Computed values

delafossite LaCuO2 [R-3m], (02-21) surface, ending in half a plane of La over O | DFT-r2SCAN | surface energy 0.89 J/m²